RuAl intermetallic (space group Pm3̄m), substrate-free layer, 1.9 nm thick, parallel to the (110) plane, 9 atomic layers, with 7.9 H atoms/nm² adsorbed in an ordered layer on the top face, 300 K, current along [001]
functional: PBEsol on rescaled r²SCAN geometries
remark: not checked against measurements; a slightly lower magnetic state may exist; for the clean film: functionals differ widely on its moments
ballistic conductance normalized to the clean-film value in the same crystallographic direction: 0.930

nickel silicide (NiSi) (space group Pnma), substrate-free layer, 0.84 nm thick, parallel to the (001) plane, 12 atomic layers, both faces Si-terminated and cut 0.59 Å above the next Ni layer, with 5.9 Cl atoms/nm² adsorbed in an ordered layer on the top face, 300 K, current along [100]
functional: RPBE on rescaled r²SCAN geometries
remark: not checked against measurements; for the clean film: a slightly lower magnetic state may exist
ballistic conductance normalized to the clean-film value in the same crystallographic direction: 0.780